formula; space group; case; functional; remark; result
tetragonal Al3Nb (niobium trialuminide); I4/mmm; stoichiometric crystal, D022 structure; PBEsol + transition-state theory with r2SCAN vibrations; "the same calculation in r2SCAN missed its lab check on diffusion in compounds; leaves out a mechanism that could be faster; a lower path may exist"; "local Arrhenius slope −k_B ∂ln D/∂(1/T) at 300 °C for net-transport, non-tracer D of whole formula units along c 4.95 eV; log10 of the mass-transport (not tracer) diffusion coefficient of whole formula units in cm²/s at 100 °C along the c axis -66.0; log10 of the mass-transport (not tracer) diffusion coefficient of whole formula units in cm²/s at 300 °C along the c axis -42.7; log10 of the mass-transport (not tracer) diffusion coefficient of whole formula units in cm²/s at 400 °C along the c axis -36.2"
Sn-substituted 4H-SiC (P63mc, dopant concentration 7.6×10²⁰ cm⁻³, 1.56% of C positions); -; periodic array of neutral dopants, site beside 4 Si (hexagonal), at the undoped r2SCAN lattice, site symmetry 3m, no spin-orbit coupling; HSE06 on r2SCAN geometries; "not checked against measurements; another form is close in energy, and other methods may prefer it"; "calculated average energy of the dopant-induced band in the gap above E_v 0.83 eV; calculated lower edge of the in-gap impurity band relative to the VBM 0.62 eV; calculated E_top − E_VBM for the impurity band in the gap 1.15 eV; filling factor of the impurity band within the energy gap 100 %; Sn-projected weight of the in-gap impurity band 33 %; contribution of the atoms neighboring Sn to the in-gap impurity band 20 %"
beta-silicon nitride; P63/m; O_N–C_N complex, charge 0, on the N site with 3 Si at 1.73 to 1.74 Å and the N site with 3 Si at 1.73 Å, atom: Si with 1 C at 1.71 Å, 2 N at 1.73 Å and 1 O at 1.86 Å, 1.7 Å from the defect; r2SCAN meta-GGA; -; "QTAIM atomic charge of Si in the ground state 3.00 e; Si Bader charge variation ΔQ with respect to the perfect lattice -0.08 e"
splitting of adsorbed CO into C and O adatoms on Al/Ni-terminated NiAl(110); -; -; RPBE//rev-vdW-DF2; -; "reaction barrier measured from the adsorbed reactant 2.04 eV; transition-state energy relative to the gas-phase reactant 1.12 eV"
SiCl2/TiN(100), clean surface; -; coverage 0.86 per nm², intact; vdW-DF2; -; shortest bond length between an Si atom of the adsorbate and an Ti atom of the surface 2.56 Å
amorphous SiO2 with 4.1 OH/nm²; -; full inhibitor layer of trimethoxy(propyl)silane (bound by Si(nPr)(OMe)3 + H* → SiC5H13O2* + CH4O), 1.45 nm² cell, 2.8 molecules per nm²; ωB97M-V//r2SCAN+rVV10; "r2SCAN+rVV10 missed its lab check on layers' densities and losses; one patch of a glass that a learned potential made; the slab has a lower form; this layer may not form"; "mean ΔE_rxn per molecule -0.79 eV; reaction energy for re-adsorption of the most weakly bound molecule -0.87 eV"
CoSi2 (cobalt disilicide); -; {100}-microfaceted close-packed step (A step) on the (111) surface, fluorite structure, unreconstructed, terrace ending in a whole Si-Co-Si layer, one layer high, from the vicinal (112) surface with terraces 8.7 Å wide, lowest-energy edge termination in PBEsol at midway chemical potentials, whose least coordinated atom is Si with 5 neighbours, with 1 more Si atom per period than the crystal and its terraces would have; LDA on rescaled PBEsol geometries; the same calculation in r2SCAN+rVV10 missed its lab check; "step formation energy per period at chemical potentials midway between the elemental limits 871 meV; step energy per unit length at chemical potentials midway between the pure-element limits 232.9 meV/Å; cobalt-rich step-edge formation energy per repeat (μ_Co at its pure-element value) 1332 meV; silicon-rich step-edge formation energy per repeat (μ_Si at its pure-element value) 409 meV"
bare Mo(110); -; "C atom (bonded to H and 2 C, and to 2 Mo of the surface; one of 2 alike) of intact adsorbed (2,4-dimethylpentadienyl)(ethylcyclopentadienyl)ruthenium, coverage 0.89 per nm²"; r2SCAN on r2SCAN+rVV10 geometries; partly dissociated, with a bond stretched by over 18%; "Q_Bader of C (ground state) -0.41 e; Bader charge of C with the core hole (hole charge included) -1.19 e; change in adsorbate Bader electron population from the ground state to the core-hole state (overestimates electron transfer) 0.83"
hexagonal WC (tungsten carbide); P-6m2; Ru impurity, rich limits set by the pure elements or spontaneous vacancies, ignoring other compounds; RPBE on r2SCAN geometries; not checked against measurements; "Q_int (equilibrium, W-rich, from the most stable site) 10.20 eV; Q_int (equilibrium, C-rich, from the most stable site) 10.60 eV"
gas-phase ion-pair formation e⁻ + InCl2(NHtBu) → InCl2⁻ + NHtBu⁺ (rearranged) + e⁻; -; -; r2SCAN-D4//ωB97X-D3(BJ); not checked against measurements; 0 K thermochemical limit for the reaction 4.31 eV
(001)-(2×1) surface of Si, clean away from the reaction site; -; reaction H* + H* → H2(g) (recombinative desorption) at neighbouring atoms of two dimers in one row (Si-H and Ge-H), 2.36 nm² cell; transition-state theory on rev-vdW-DF2//r2SCAN+rVV10; "r2SCAN+rVV10 missed its lab check on barriers; the reference surface relaxed to a lower form"; "log10 of the rate coefficient for crossing the barrier, in s⁻¹, at 400 °C 1.5; log10 of the rate coefficient for crossing the barrier, in s⁻¹, at 600 °C 4.2; log10 of the rate coefficient for crossing the barrier, in s⁻¹, at 800 °C 6.0; log10 of the rate coefficient for crossing the barrier, in s⁻¹, at 1000 °C 7.2"
4H-silicon carbide; -; Pt_Si, 4H polytype, hexagonal (h) Si site, charge -1, 3 unpaired electrons; PBEsol (partly with r2SCAN force constants) + T-matrix; "not checked against measurements; the defect's scattering is probably a little low; a weak resonance can come from the cell's size; leaves out scattering by the defect's spin or reorientation; from a small supercell, whose images affect the defect strongly"; resonance frequency for phonon scattering 2.9 THz
gaseous GaMe(OH)2; -; name: dihydroxo(methyl)gallium; binary-encounter-Bethe (BEB) theory on Hartree-Fock orbitals with an ωB97M-V threshold; not checked against measurements; "electron-impact total ionization cross section (TICS) at 12 eV 0.0820 Å²; electron-impact total ionization cross section (TICS) at 15 eV 0.610 Å²; electron-impact total ionization cross section (TICS) at 20 eV 2.41 Å²; electron-impact total ionization cross section (TICS) at 30 eV 5.23 Å²; electron-impact total ionization cross section (TICS) at 50 eV 7.93 Å²; electron-impact total ionization cross section (TICS) at 70 eV 8.80 Å²"
Mg adatom on suspended graphene containing a divacancy (DV); -; at its deepest site; r2SCAN+rVV10; -; "d_⊥ from the sheet mid-plane 0.92 Å; QTAIM charge of Mg 1.65 e; Hirshfeld magnetic moment of Mg 0.00 μB; M_tot 0 μB; minimum Mg–C separation 2.11 Å"
monoclinic (P21/c) HfO2 with uncompensated vacancies on 3.12% of the O sites; -; stress-free, Hf32O62 cell; HSE06 on r2SCAN+rVV10 geometries; not checked against measurements; calculated band gap (counting any defect levels) 2.0 eV
amorphous HfO2 with 6.7 OH/nm²; -; reaction PH3 → PH2* + H* (with the H going to the surface's O), 1.19 nm² cell; rev-vdW-DF2//r2SCAN+rVV10; "not checked against measurements; one patch of a glass that a learned potential made; other bonds change too"; E(adsorbed products) − E(separated reactants), with the surface annealed 0.13 eV
the reactant complex of the gas-phase protolysis HfCl4 + CH3OH → Hf(CH3O)Cl3 + HCl; -; singlet; ωB97X-D3(BJ); -; "H-Cl bond distance (bond that forms during the reaction) 2.64 Å; H-Cl Mayer bond order (bond formed by the reaction) 0.02"
a-InGaZnO (In:Ga:Zn = 5:1:3); -; "O atom (bonded to 4 In; 3.70 Å from the defect) at an O vacancy (charge 0; the missing O was bonded to 3 In; nearest metals In at 2.0 Å, Zn at 2.2 Å, In at 2.4 Å, In at 2.5 Å and In at 2.9 Å)"; r2SCAN meta-GGA; "not checked against measurements; a learned potential made the glass; the structure isn't a minimum in HSE06; it may ionize in a larger cell; with the core hole its sign may differ"; "ΔE_B(O 1s, initial state) with respect to the pristine-film O average -0.01 eV; initial-state O 1s core-level shift (CLS) from the same atom's binding energy in the pristine structure -0.08 eV"
HCOOH adsorbed on Rh(211) precovered with 1.7 hfac per nm²; -; 1.78 nm² cell, hfac: hexafluoroacetylacetonate; rev-vdW-DF2; "this method missed its lab check on clean surfaces; the search may have missed a lower arrangement of the layer; the clean surface's cell may differ in width"; change in E_ads with respect to the pristine surface (positive = less strongly bound) -0.13 eV
free-standing (110) slab of nonpolar orthorhombic (Pbcn) ZrO2 with 4 cation layers; -; indexed on a 5.0 × 5.6 × 5.2 Å cell, with 2 H2O taken up on each face per 39 Å² cell; r2SCAN+rVV10; "not checked against measurements; the Pbcn crystal isn't quite a minimum; it may have no barrier to the lower form; only metastable"; "mean cation–OH bond distance for 2-fold coordinated OH at the surface 2.18 Å; average Bader charge on surface OH groups coordinated to 2 metal atoms -0.70 e; mean cation–OH bond distance for 3-fold coordinated OH at the surface 2.32 Å; average Bader charge on surface OH groups coordinated to 3 metal atoms -0.71 e"
SiBr3CH3 adsorbed on Mo/Si-terminated tetragonal MoSi2(110); -; -; detailed balance with unit sticking on rev-vdW-DF2; this method missed its lab check on binding energies; "log₁₀ of the desorption rate coefficient in s⁻¹ at 200 °C -6.6; log₁₀ of the desorption rate coefficient in s⁻¹ at 300 °C -2.5; log₁₀ of the desorption rate coefficient in s⁻¹ at 400 °C 0.3"
dissociative electron ionisation of an isolated Si(SiCl3)Cl molecule giving neutral Si(SiCl3), Cl⁺ and 2 outgoing electrons; -; -; r2SCAN-D4//ωB97X-D3(BJ); not checked against measurements; 0 K thermochemical limit for the reaction 17.11 eV
gas-phase dissociative ionization e⁻ + CoCp(PH3) → CoCp + PH3⁺ + 2 e⁻; -; -; r2SCAN-D4//ωB97X-D3(BJ); not checked against measurements; 0 K thermochemical limit for the reaction 11.57 eV
reaction Co(acac)* → Co* + acac* on Co/Si-terminated CoSi(100); -; acac: acetylacetonate; rev-vdW-DF2; "the saddle has no imaginary mode on a rigid slab; the barrier may be too low, as DFT didn't follow the whole path; a much lower path may exist"; "TS Co···O distance (bond cleavage) 2.38 Å; q_Bader(ads) at the TS -0.54 e; ΔE_ZPE‡ for the forward reaction 0.00 eV"